Formula & System & Method & Remark & Result \\
\hline
bond scission of adsorbed CH$_3$NH$_2$ that gives CH$_3$NH* and H* on iridium (111) & - & rev-vdW-DF2 & not checked against measurements & reaction energy E$_{rxn}$, non-interacting separate adsorbates 0.29 eV \\
ring scission on Ru(10$\bar{1}$5) (*cyclo[BBB] → *BBB) & - & rev-vdW-DF2 & not checked against measurements & reaction energy E$_{rxn}$, non-interacting separate adsorbates -0.58 eV \\
CH$_2$NH* → CH$_2$* + NH* on Mo(111) & - & RPBE//rev-vdW-DF2 & not checked against measurements & reaction energy E$_{rxn}$, non-interacting separate adsorbates -0.28 eV \\
reaction Al(hfac)(CH3)2* → Al(hfac)(CH3)* + CH3* on Al-terminated θ-CuAl2(001) & hfac: hexafluoroacetylacetonate & rev-vdW-DF2 & this method puts whole depositions too far uphill & reaction energy E$_{rxn}$, non-interacting separate adsorbates -0.25 eV \\
amorphous SiO2 with 4.1 OH per nm² & reaction O-H* + Ru(EtCp)2 → O-Ru(EtCp)* + EtCpH (Ru(EtCp)2 = bis(ethylcyclopentadienyl)ruthenium) at a full inhibitor layer of CF3COOH (bound by CF3COOH + OH* → C2O2F3* + H2O; 3.4 per nm²), 1.45 nm² cell & ωB97M-V//r2SCAN+rVV10 & not checked against measurements; one patch of a glass that a learned potential made; the separated products may be too high; the slab has a lower form & E(separated products) − E(separated reactants) 2.33 eV \\
the reaction RhCl3* + Zn* → RhCl2* + ZnCl* on Rh(111) & - & rev-vdW-DF2 & this method puts whole depositions too far uphill & reaction energy E$_{rxn}$, non-interacting separate adsorbates -0.08 eV \\
CH$_3$C(CH$_2$)(CH$_3$)N* → CH$_3$C(CH$_3$)N* + CH$_2$* on Si-terminated Mo$_3$Si(110) & - & RPBE//rev-vdW-DF2 & not checked against measurements & reaction energy E$_{rxn}$, non-interacting separate adsorbates 0.31 eV \\
*NH$_3$ + *F → *NH$_2$ + *HF on W(110) & - & rev-vdW-DF2 & not checked against measurements & reaction energy E$_{rxn}$, non-interacting separate adsorbates 0.74 eV \\